Computed values

Q: What does r²SCAN give for cubic O12 Sb5 Sm3 (No. 217)?
A: The shear modulus is 44.6 GPa, the Young's modulus is 110 GPa, the Poisson ratio is 0.23, the density is 6.35 g/cm³, the hydrostatic bulk modulus is 67.5 GPa and the universal anisotropy index is 0.06.

Q: What does r²SCAN give for tetragonal Au1 Co1 Zr4 (No. 124)?
A: The nearest neighbours (Zr–Co) is 2.70 Å and the nearest neighbours (Au–Au) is 2.76 Å.